formula  symmetry  system  functional  result
Ca2PdH4  I4/mmm  -  PET-OMAD-S (machine-learned potential)  lowest zone-center optical phonon frequency (negative if imaginary) 110.2 cm-1
YAsO  Cm  -  DFT-PBEsol  cell parameter a 5.516 Å; lattice parameter b 14.09 Å; c-axis lattice parameter 3.909 Å
CuIn4  C2/m  neutral N interstitial, 30-atom cell  N12  density of states N(E) averaged over approximately EF ± 0.4 eV 0.392 states/eV per atom
PtPd6Au2  C2/m  neutral missing Pd atom (V_Pd) (next to 1 Au, 8 Pd and 3 Pt), 36-atom cell, from the pure elements  DFT-r2SCAN  energy of formation 1.20 eV